Simulation summary

Ga4BP5 in R3m, (11-20) surface, 3.7 Å film
functional: HSE06
EA: 3.60 eV

cubic Ru2TaMg in Fm-3m, cubic, Hf_Ta defect, 25% Hf
functional: r²SCAN
unit-cell edge length a: 6.248 Å
average distance from the impurity site to the 8 nearest atoms: 2.737 Å
relative change in volume per atom: 1.121 %

monoclinic Pb5S2Te3 in C2/m, monoclinic, Se_Te defect (site 1 of 2), 1 in 9
functional: rev-vdW-DF2
substitution energy E_sub: -0.31 eV

orthorhombic Ga5N3Se3 in Pmm2, orthorhombic
functional: AM05
average DOS within approximately ±0.4 eV of the Fermi level: 0.070 states/eV per atom

orthorhombic HgCu2GeSe2Te2 (110) surface in Fmm2, orthorhombic, 6.0 Å film
functional: HSE06
remark: doubtful: it includes the strain energy of another functional's geometry
surface energy: 0.42 J m⁻²

Ta4Se3S5 in Cm
functional: rVV10
volume: 21.5 Å³ per atom

tetragonal Pt4W (110) surface in I4/m, tetragonal, 13.2 Å film
functional: HSE06
calculated electronic band gap: 0.00 eV

AlGaS3, neutral Ga_Al defect in a sheet, 20-atom cell
functional: HSE12s
EA: 4.06 eV